Computed values

According to r²SCAN, tetragonal Sc3Pd12Al [P4/mmm] has a states at the Fermi level per eV per atom of its element (Sc 3d) of 0.38, a states at the Fermi level per eV per atom of its element (Pd 4d) of 0.56 and a states at the Fermi level per eV per atom of its element (Al 3p) of 0.18.
According to r²SCAN, orthorhombic YSc3Rh [Pmmn] has a states at the Fermi level per eV per atom of its element (Y 4d) of 0.99, a states at the Fermi level per eV per atom of its element (Sc 3d) of 0.91 and a states at the Fermi level per eV per atom of its element (Rh 4d) of 0.26.
At the r²SCAN level, tetragonal Nb5B2P [I4/mcm] shows a states at the Fermi level per eV per atom of its element (Nb 4d) of 0.30, a states at the Fermi level per eV per atom of its element (B 2p) of 0.043 and a states at the Fermi level per eV per atom of its element (P 3p) of 0.021.
According to r²SCAN, monoclinic Ca4InGe [C2/c] has a states at the Fermi level per eV per atom of its element (Ca 3d) of 0.14, a states at the Fermi level per eV per atom of its element (In 5s) of 0.007, a states at the Fermi level per eV per atom of its element (In 5p) of 0.35, a states at the Fermi level per eV per atom of its element (Ge 4s) of 0.023 and a states at the Fermi level per eV per atom of its element (Ge 4p) of 0.29.
According to r²SCAN, tetragonal ScTaGe [P4/nmm] has a states at the Fermi level per eV per atom of its element (Sc 3d) of 0.69, a states at the Fermi level per eV per atom of its element (Ta 5d) of 0.48, a states at the Fermi level per eV per atom of its element (Ge 4s) of 0.006 and a states at the Fermi level per eV per atom of its element (Ge 4p) of 0.070.
According to r²SCAN, hexagonal Y5As3 [P63/mcm] has a states at the Fermi level per eV per atom of its element (Y 4d) of 0.96, a states at the Fermi level per eV per atom of its element (As 4s) of 0.005 and a states at the Fermi level per eV per atom of its element (As 4p) of 0.076.
At the r²SCAN level, ScCo3Ga2 [P6/mmm] shows a states at the Fermi level per eV per atom of its element (Sc 3d) of 0.42, a states at the Fermi level per eV per atom of its element (Co 3d) of 0.76, a states at the Fermi level per eV per atom of its element (Ga 4s) of 0.019 and a states at the Fermi level per eV per atom of its element (Ga 4p) of 0.21.
According to r²SCAN, orthorhombic Hf5NbRu6 [Immm] has a states at the Fermi level per eV per atom of its element (Hf 5d) of 0.21, a states at the Fermi level per eV per atom of its element (Nb 4d) of 0.61 and a states at the Fermi level per eV per atom of its element (Ru 4d) of 0.37.
According to r²SCAN, hexagonal Ba3Cu2Ga4 [P-6m2] has a states at the Fermi level per eV per atom of its element (Ba 5d) of 0.64, a states at the Fermi level per eV per atom of its element (Cu 3d) of 0.087, a states at the Fermi level per eV per atom of its element (Ga 4s) of 0.015 and a states at the Fermi level per eV per atom of its element (Ga 4p) of 0.60.
At the r²SCAN level, triclinic Au5Ga2Al2 [P-1] shows a states at the Fermi level per eV per atom of its element (Au 5d) of 0.075, a states at the Fermi level per eV per atom of its element (Ga 4s) of 0.087, a states at the Fermi level per eV per atom of its element (Ga 4p) of 0.30 and a states at the Fermi level per eV per atom of its element (Al 3p) of 0.23.
At the r²SCAN level, tetragonal Y2VPd9 [P4/mmm] shows a states at the Fermi level per eV per atom of its element (Y 4d) of 0.21, a states at the Fermi level per eV per atom of its element (V 3d) of 1.63 and a states at the Fermi level per eV per atom of its element (Pd 4d) of 0.14.
At the r²SCAN level, tetragonal ScPd15Zn4 [P4/mmm] shows a states at the Fermi level per eV per atom of its element (Sc 3d) of 0.43, a states at the Fermi level per eV per atom of its element (Pd 4d) of 1.01 and a states at the Fermi level per eV per atom of its element (Zn 3d) of 0.017.
According to r²SCAN, orthorhombic Nb12PtGa3 [Pmmm] has a states at the Fermi level per eV per atom of its element (Nb 4d) of 1.27, a states at the Fermi level per eV per atom of its element (Pt 5d) of 0.37, a states at the Fermi level per eV per atom of its element (Ga 4s) of 0.041 and a states at the Fermi level per eV per atom of its element (Ga 4p) of 0.32.
At the r²SCAN level, monoclinic KV10S16 [P2/c] shows a states at the Fermi level per eV per atom of its element (V 3d) of 0.21 and a states at the Fermi level per eV per atom of its element (S 3p) of 0.042.
According to r²SCAN, monoclinic Y4RhInGe4 [C2/m] has a states at the Fermi level per eV per atom of its element (Y 4d) of 0.45, a states at the Fermi level per eV per atom of its element (Rh 4d) of 0.30, a states at the Fermi level per eV per atom of its element (In 5s) of 0.020, a states at the Fermi level per eV per atom of its element (In 5p) of 0.14, a states at the Fermi level per eV per atom of its element (Ge 4s) of 0.010 and a states at the Fermi level per eV per atom of its element (Ge 4p) of 0.12.
According to r²SCAN, trigonal VMo3Ga2C2 [P3m1] has a states at the Fermi level per eV per atom of its element (V 3d) of 1.07, a states at the Fermi level per eV per atom of its element (Mo 4d) of 0.79, a states at the Fermi level per eV per atom of its element (Ga 4s) of 0.083, a states at the Fermi level per eV per atom of its element (Ga 4p) of 0.16 and a states at the Fermi level per eV per atom of its element (C 2p) of 0.10.